Calculated properties

Within EAM (force field), Ti4MoNi (P4/mmm) is found to have a polycrystalline shear modulus in the Voigt-Reuss-Hill approximation of 48.55 GPa, a Hill Young's modulus E_H of 129.8 GPa, a C11 of 174.2 GPa, a C12 of 114.7 GPa, a C13 of 119.9 GPa and a C33 of 140.5 GPa. The (10-10) surface of Ta10Ge7 (P-31m) (13.4 Å film) was studied in GGA-PBEsol, where its work function Φ equals 4.72 eV. Within r²SCAN, neutral interstitial chromium in CrPd5P (P4/mmm) (28-site supercell) is found to have a density of states N(E) averaged over approximately E_F ± 0.4 eV of 0.553 states/eV per atom, a spin polarisation in the vicinity of the Fermi level of 63.67 %, a net spin magnetization integrated over the cell of 19.33 μB and a largest atomic spin magnetic moment of 3.469 μB. Within HSE, CaY2Ru (P4/mmm) is found to have a density of states N(E) averaged over approximately E_F ± 0.2 eV of 0.467 states/eV per atom. A (110)-oriented surface of Zr4CoAg (P4/mmm) (9.0 Å thick) was studied in r²SCAN, where its density of states N(E) averaged over approximately E_F ± 0.2 eV equals 0.930 states/eV per atom, its spin polarisation in the vicinity of the Fermi level equals 11.80 % and its largest atomic spin magnetic moment equals 1.163 μB. Within HSE, P substituting for S in Cu3NbS2Te2 (Cmm2) (1 in 8) is found to have a calculated width of the largest electronic gap close to E_F of 1.594 eV and a calculated highest occupied to lowest unoccupied eigenvalue gap of 0.000 eV. Within LDA, MgPb2SSe2 (P3m1) (remark: doubtful: the gap is so narrow that the bands may be inverted) is found to have a hole eff. mass (directional harmonic avg.) of 0.203 m₀. Neutral antisite arsenic on the gallium sublattice (next to 2 N) in Ga3B5N4As4 (Cm) (32-site supercell) was studied in r²SCAN (remark: doubtful: the result may have an error that comes from the set-up or the analysis), where its average outward breathing displacement of the defect's nearest neighbours equals -0.060 Å. Within TM, neutral antisite ruthenium on the titanium sublattice (site 1 of 3) in Ti5TaRu6 (Immm) (24-site supercell) is found to have a density of states N(E) averaged over approximately E_F ± 0.4 eV of 0.543 states/eV per atom. Within GGA-PBEsol, Ru2PtGa3 (P4/mmm) is found to have an atomic volume of 13.7 Å³ per atom. Pt substituting for Zn in kesterite Cu2ZnGeS4 (I-4) (1 in 5) was studied in PBEsol+SOC (remark: doubtful), where its net spin magnetization integrated over the cell equals 0.280 μB, its largest atomic spin magnetic moment equals 0.074 μB and its magnitude of the largest atomic orbital magnetic moment equals 0.024 μB. A (10-10)-oriented film of Sc3Ir2In3 (thickness ≈ 13 Å, indices referred to the ordered cell, Mg substituted for the outermost Sc) was studied in HSE, where its calculated E_g equals 0.00 eV.